Calculated properties

## tetragonal Ba<sub>4</sub>Sn<sub>3</sub>O<sub>10</sub> (I4/mmm, no. 139), H interstitial, in the growth that favours it most
r2SCAN with HSE06 band edges results
E<sub>form</sub> (E<sub>F</sub> at midgap): -0.14 eV

## tetragonal BaAgAuSb<sub>2</sub> (I-4m2, no. 119)
r2SCAN+rVV10 results
electric field gradient V<sub>zz</sub> at Ba: -0.37 ×10²¹ V/m²

## tetragonal Zn<sub>4</sub>BeS<sub>5</sub> (I-4m2, no. 119), native Zn interstitial
r2SCAN with HSE06 band edges results
remark: further charges may be stable
(+2/0) charge transition level above the VBM: 2.76 eV
(+2/0) charge transition level below the CBM: 0.99 eV

## Ga2CrTe4 (P-3m1)
r2SCAN+rVV10 results
B/G: 2.47

## rhombohedral Au<sub>2</sub>BiSb<sub>2</sub> (R-3m, no. 166), 197Au Mössbauer spectrum
r2SCAN+rVV10 results
quadrupolar splitting for Au: 2.29 mm/s
electric field gradient V<sub>zz</sub> at Au: 21.6 ×10²¹ V/m²
asymmetry parameter of the electric field gradient at Au: 0.00

## 413 MAX phase AlTi<sub>4</sub>N<sub>3</sub>, electrons
r2SCAN + SOC results
remark: The undoped crystal's own electrons and holes change the coefficient by 10 μV/K or more up to 10²¹ per cm³ at 300 K, up to 10²¹ at 600 K and up to 10²¹ at 900 K, and the second set's often at heavier doping and lower temperature too. Those values hang on the overlap, and on giving electrons and holes the same relaxation time. r2SCAN can close a real gap. HSE06 gives these bands no gap
maximum power factor per unit relaxation time (PF/τ) at 300 K: 13 ×10¹⁰ W/(m K² s)
maximum power factor per unit relaxation time (PF/τ) at 600 K: 26 ×10¹⁰ W/(m K² s)
maximum power factor per unit relaxation time (PF/τ) at 900 K: 32 ×10¹⁰ W/(m K² s)

## Ca2B2O5 (P212121), holes
HSE06 + SOC results
remark: The holes are so heavy that they may hop rather than move in bands, which the calculation assumes
S (900 K, doping 1e+18 cm⁻³): 810 μV/K
S (900 K, doping 1e+19 cm⁻³): 611 μV/K
S (900 K, doping 1e+20 cm⁻³): 413 μV/K
S (900 K, doping 1e+21 cm⁻³): 215 μV/K

## rhombohedral Sb<sub>8</sub>Te<sub>9</sub> (R-3m, no. 166), holes
HSE06 + SOC results
maximum power factor per unit relaxation time (PF/τ) at 300 K: 4.5 ×10¹⁰ W/(m K² s)
maximum power factor per unit relaxation time (PF/τ) at 600 K: 9.0 ×10¹⁰ W/(m K² s)